Simulation summary

Crystal	Symmetry	Functional	Result
Pt₂SbTe₂	P6₃/mmc	r2SCAN+rVV10	electric field gradient Vzz at Sb 11.5 ×10²¹ V/m²; asymmetry parameter of the electric field gradient at Sb 0.00; magnitude of e²qQ/h at the Sb site 151 MHz; Sb NQR frequency ν_NQR (highest line) 45.4 MHz; electric field gradient Vzz at Te -4.54 ×10²¹ V/m²; asymmetry parameter of the electric field gradient at Te 0.00
Nb3Mo3Al2	R32	DFT (r2SCAN)	electric field gradient Vzz at Nb 9.88 ×10²¹ V/m²; asymmetry parameter of the electric field gradient at Nb 0.03; magnitude of e²qQ/h at the Nb site 76.4 MHz; Nb NQR frequency ν_NQR (highest line) 12.7 MHz; electric field gradient Vzz at Mo 14.7 ×10²¹ V/m²; asymmetry parameter of the electric field gradient at Mo 0.04
SrMnF₆	P3̄1c	r2SCAN+U	electric field gradient Vzz at Sr -0.28 ×10²¹ V/m²; asymmetry parameter of the electric field gradient at Sr 0.00; magnitude of e²qQ/h at the Sr site 2.09 MHz; Sr NQR frequency ν_NQR (highest line) 0.348 MHz; electric field gradient Vzz at Mn -0.25 ×10²¹ V/m²; asymmetry parameter of the electric field gradient at Mn 0.00
Fe2Ni6Rh	C2/m	DFT (r2SCAN)	electric field gradient Vzz at Fe 0.67 ×10²¹ V/m²; asymmetry parameter of the electric field gradient at Fe 0.15; electric field gradient Vzz at Rh -2.61 ×10²¹ V/m²; asymmetry parameter of the electric field gradient at Rh 0.78
Y3Mg2Au3Cd	Amm2	DFT (r2SCAN)	electric field gradient Vzz at Mg 0.36 ×10²¹ V/m²; asymmetry parameter of the electric field gradient at Mg 0.25; magnitude of e²qQ/h at the Mg site 1.72 MHz; Mg NQR frequency ν_NQR (highest line) 0.509 MHz; electric field gradient Vzz at Cd 3.20 ×10²¹ V/m²; asymmetry parameter of the electric field gradient at Cd 0.20
Nd₄Mg₃Co₂	P2/m	DFT (r2SCAN)	electric field gradient Vzz at Co 3.73 ×10²¹ V/m²; asymmetry parameter of the electric field gradient at Co 0.42; magnitude of e²qQ/h at the Co site 37.9 MHz; Co NQR frequency ν_NQR (highest line) 7.97 MHz
CaGa4Al2	Cmcm	DFT (r2SCAN)	electric field gradient Vzz at Ca 0.35 ×10²¹ V/m²; asymmetry parameter of the electric field gradient at Ca 0.12; magnitude of e²qQ/h at the Ca site 0.344 MHz; Ca NQR frequency ν_NQR (highest line) 0.074 MHz; electric field gradient Vzz at Al -2.67 ×10²¹ V/m²; asymmetry parameter of the electric field gradient at Al 0.74
FeAuO₄	I4₁md	r2SCAN+U	electric field gradient Vzz at Fe 4.79 ×10²¹ V/m²; asymmetry parameter of the electric field gradient at Fe 0.31
CoNi₂Rh	I4/mmm	DFT (r2SCAN)	electric field gradient Vzz at Co -1.95 ×10²¹ V/m²; asymmetry parameter of the electric field gradient at Co 0.00; magnitude of e²qQ/h at the Co site 19.8 MHz; Co NQR frequency ν_NQR (highest line) 4.23 MHz; electric field gradient Vzz at Ni -2.27 ×10²¹ V/m²; asymmetry parameter of the electric field gradient at Ni 0.00
Na2ZrSb2Se6	C2/m	r2SCAN+rVV10	electric field gradient Vzz at Na 0.183 ×10²¹ V/m²; asymmetry parameter of the electric field gradient at Na 0.40; magnitude of e²qQ/h at the Na site 0.460 MHz; Na NQR frequency ν_NQR (highest line) 0.236 MHz; electric field gradient Vzz at Zr -3.22 ×10²¹ V/m²; asymmetry parameter of the electric field gradient at Zr 0.17
Y8PSe4S3	R-3m	DFT (r2SCAN)	electric field gradient Vzz at P -0.08 ×10²¹ V/m²; asymmetry parameter of the electric field gradient at P 0.00; electric field gradient Vzz at S -0.39 ×10²¹ V/m²; asymmetry parameter of the electric field gradient at S 0.97; magnitude of e²qQ/h at the S site 0.654 MHz; S NQR frequency ν_NQR (highest line) 0.374 MHz
CuCdCr4Se8	F-43m	DFT (r2SCAN)	electric field gradient Vzz at Cu 0.00 ×10²¹ V/m²; electric field gradient Vzz at Cd 0.00 ×10²¹ V/m²; electric field gradient Vzz at Cr -0.69 ×10²¹ V/m²; asymmetry parameter of the electric field gradient at Cr 0.00; magnitude of e²qQ/h at the Cr site 2.50 MHz; Cr NQR frequency ν_NQR (highest line) 1.25 MHz